Computed values

gas-phase dissociative ionization e⁻ + SbMe2Ph → SbMePh + CH3⁺ + 2 e⁻ by ωB97M-V//ωB97X-D3(BJ) (remark: not checked against measurements) => thermodynamic threshold (T = 0 K) 12.21 eV
the gas-phase dissociative ionization e⁻ + IrCp(NCMe) → IrCp⁺ + MeCN + 2 e⁻, NCMe: acetonitrile by r2SCAN-D4//ωB97X-D3(BJ) (remark: not checked against measurements) => thermodynamic threshold (T = 0 K) 9.80 eV
gas-phase dissociative electron attachment e⁻ + SnCl3(OEt) → SnCl2(OEt)⁻ + Cl by CCSD(T)//ωB97X-D3(BJ) (remark: not checked against measurements) => thermodynamic threshold (T = 0 K) -0.23 eV
the gas-phase dissociative electron attachment e⁻ + HfF4(CO) → HfF3(CO)⁻ + F by CCSD(T)//ωB97X-D3(BJ) (remark: not checked against measurements) => thermodynamic threshold (T = 0 K) 5.28 eV
gas-phase dissociative electron attachment e⁻ + S(OH)(OtBu) → S(OH)⁻ + OtBu by B2GP-PLYP-D3(BJ)//ωB97X-D3(BJ) (remark: not checked against measurements) => thermodynamic threshold (T = 0 K) 1.27 eV
gas-phase dissociative ionization e⁻ + Hf(SiH3)(NMe2)3 → Hf(NMe2)3 + SiH3⁺ + 2 e⁻ by PBE0-D3(BJ)//ωB97X-D3(BJ) (remark: not checked against measurements) => thermodynamic threshold (T = 0 K) 11.29 eV
gas-phase dissociative electron attachment e⁻ + Hf(SiH3)(NMe2)3 → Hf(NMe2)3 + SiH3⁻ by PBE0-D3(BJ)//ωB97X-D3(BJ) (remark: not checked against measurements) => thermodynamic threshold (T = 0 K) 1.75 eV
gas-phase dissociative electron attachment e⁻ + FeCp(NH2) → Fe(NH2)⁻ + Cp by CCSD(T)//ωB97X-D3(BJ) (remark: not checked against measurements) => thermodynamic threshold (T = 0 K) 2.85 eV
gas-phase ion-pair formation e⁻ + Si(NMe2)(OMe) → Si(OMe)⁻ + NMe2⁺ (rearranged) + e⁻ by CCSD(T)//ωB97X-D3(BJ) (remark: not checked against measurements) => thermodynamic threshold (T = 0 K) 9.29 eV
gas-phase ion-pair formation e⁻ + Sn(NMe2)2 → Sn(NMe2)⁻ + NMe2⁺ (rearranged) + e⁻ by B2GP-PLYP-D3(BJ)//ωB97X-D3(BJ) (remark: not checked against measurements) => thermodynamic threshold (T = 0 K) 7.72 eV
the gas-phase dissociative electron attachment e⁻ + As(iPr)3 → As(iPr)2⁻ + iPr by B2GP-PLYP-D3(BJ)//ωB97X-D3(BJ) (remark: not checked against measurements) => thermodynamic threshold (T = 0 K) 1.51 eV
the gas-phase dissociative electron attachment e⁻ + Cr(CO)4(NMe3) → Cr(CO)4⁻ + NMe3 by B2GP-PLYP-D3(BJ)//ωB97X-D3(BJ) (remark: not checked against measurements; spin-contaminated) => thermodynamic threshold (T = 0 K) 0.11 eV
gas-phase dissociative ionization e⁻ + WCl5(OtBu) → WCl4(OtBu)⁺ + Cl + 2 e⁻ by B2GP-PLYP-D3(BJ)//ωB97X-D3(BJ) (remark: not checked against measurements) => thermodynamic threshold (T = 0 K) 10.09 eV
gas-phase dissociative ionization e⁻ + In(OH)(Me-amd)2 → In(Me-amd)2⁺ + OH + 2 e⁻, Me-amd: N,N'-dimethylacetamidinato by r2SCAN-D4//ωB97X-D3(BJ) (remark: not checked against measurements) => thermodynamic threshold (T = 0 K) 8.72 eV
gas-phase dissociative ionization e⁻ + AsH(NEtMe)2 → As(NEtMe)2 + H⁺ + 2 e⁻ by B2GP-PLYP-D3(BJ)//ωB97X-D3(BJ) (remark: not checked against measurements) => thermodynamic threshold (T = 0 K) 16.37 eV
Al(NiPr2)⁺ + Cl + 2e⁻ channel in electron ionization of gaseous AlCl(NiPr2) by CCSD(T)//ωB97X-D3(BJ) (remark: not checked against measurements) => thermodynamic threshold (T = 0 K) 10.80 eV
gas-phase dissociative ionization e⁻ + NbF5(NMe3) → NbF5⁺ + NMe3 + 2 e⁻ by ωB97M-V//ωB97X-D3(BJ) (remark: not checked against measurements) => thermodynamic threshold (T = 0 K) 14.55 eV
gas-phase ion-pair formation e⁻ + TeH(NMe2) → TeH⁻ + NMe2⁺ (rearranged) + e⁻ by CCSD(T)//ωB97X-D3(BJ) (remark: not checked against measurements) => thermodynamic threshold (T = 0 K) 5.43 eV
gas-phase dissociative ionization e⁻ + VCpF → VCp + F⁺ + 2 e⁻ by CCSD(T)//ωB97X-D3(BJ) (remark: not checked against measurements) => thermodynamic threshold (T = 0 K) 24.03 eV
gas-phase dissociative electron attachment e⁻ + Mo(vtms)(CO)5 → Mo(vtms)(CO)4⁻ + CO, vtms: vinyltrimethylsilane by ωB97M-V//ωB97X-D3(BJ) (remark: not checked against measurements) => thermodynamic threshold (T = 0 K) -0.21 eV
gas-phase dissociative ionization e⁻ + InMe2(tBu) → InMe2 + tBu⁺ + 2 e⁻ by CCSD(T)//ωB97X-D3(BJ) (remark: not checked against measurements) => thermodynamic threshold (T = 0 K) 9.10 eV
gas-phase ion-pair formation e⁻ + SiMe3(OiPr) → SiMe3⁺ + OiPr⁻ + e⁻ by CCSD(T)//ωB97X-D3(BJ) (remark: not checked against measurements) => thermodynamic threshold (T = 0 K) 9.63 eV
gas-phase ion-pair formation e⁻ + NbF5(SMe2) → NbF5⁻ + Me2S⁺ + e⁻ by B2GP-PLYP-D3(BJ)//ωB97X-D3(BJ) (remark: not checked against measurements) => thermodynamic threshold (T = 0 K) 7.64 eV
gas-phase dissociative ionization e⁻ + Ga(NH2)(NHtBu)2 → Ga(NHtBu)2 + NH2⁺ + 2 e⁻ by r2SCAN-D4//ωB97X-D3(BJ) (remark: not checked against measurements) => thermodynamic threshold (T = 0 K) 14.58 eV
electron-impact ionization of gaseous GaH2(hmds) with loss of the hmds ligand as a neutral, giving GaH2⁺ and 2 outgoing electrons, hmds: bis(trimethylsilyl)amido by r2SCAN-D4//ωB97X-D3(BJ) (remark: not checked against measurements) => thermodynamic threshold (T = 0 K) 11.03 eV
gas-phase dissociative electron attachment e⁻ + ZrCp(NH2)2 → ZrCp(NH2) + NH2⁻ by CCSD(T)//ωB97X-D3(BJ) (remark: not checked against measurements) => thermodynamic threshold (T = 0 K) 3.67 eV
gas-phase dissociative electron attachment e⁻ + BMe2(acac) → BMe(acac) + CH3⁻, acac: acetylacetonato by PBE0-D3(BJ)//ωB97X-D3(BJ) (remark: not checked against measurements) => thermodynamic threshold (T = 0 K) 2.24 eV
the gas-phase ion-pair formation e⁻ + GeCl3(NiPr2) → GeCl3⁻ + NiPr2⁺ (rearranged) + e⁻ by ωB97M-V//ωB97X-D3(BJ) (remark: not checked against measurements) => thermodynamic threshold (T = 0 K) 3.75 eV
gas-phase dissociative electron attachment e⁻ + ScCl2(NMe2) → ScCl2 + NMe2⁻ by r2SCAN-D4//ωB97X-D3(BJ) (remark: not checked against measurements) => thermodynamic threshold (T = 0 K) 3.42 eV
gas-phase dissociative ionization e⁻ + Ni(CO)2(NCMe) → Ni(CO)(NCMe)⁺ + CO + 2 e⁻, NCMe: acetonitrile by ωB97M-V//ωB97X-D3(BJ) (remark: not checked against measurements; unsure, as CCSD(T) disagrees) => thermodynamic threshold (T = 0 K) 7.06 eV
gas-phase ion-pair formation e⁻ + LaCl2(OSiMe3) → LaCl2⁺ + OSiMe3⁻ + e⁻ by ωB97M-V//ωB97X-D3(BJ) (remark: not checked against measurements) => thermodynamic threshold (T = 0 K) 8.78 eV
gas-phase ion-pair formation e⁻ + Ti(GeH3)(NMe2)3 → Ti(GeH3)(NMe2)2⁻ + NMe2⁺ (rearranged) + e⁻ by ωB97M-V//ωB97X-D3(BJ) (remark: not checked against measurements) => thermodynamic threshold (T = 0 K) 8.27 eV